Simulation summary

Calculations on gaseous Y(OAc)3 (name: tris(acetato)yttrium) with ωB97M-V//ωB97X-D3(BJ) (remark: the ion is at best metastable) yield a Y 5s share of the extra electron's orbital in the relaxed anion of 37 %, a Y 4d share of the extra electron's orbital in the relaxed anion of 22 %, a share of the extra electron's orbital in the relaxed anion that lies outside the free atoms' occupied shells of 35 % and a root-mean-square radius of the extra electron's orbital in the relaxed anion of 3.0 Å.